DFT results

Formula, Case, Method, Remark, Reactive adsorption energy from the gas (negative if exothermic) [eV]
Ti(OiPr)4 adsorbed on bare rutile TiO2(110), "coverage 0.65 per nm², reacted: split into TiC9H21O3 (on O and Ti) and C3H7O (on Ti), 1 Ti-O bond opened", r2SCAN+rVV10, not checked against measurements; depends on the slab's thickness; other products may be lower, -3.27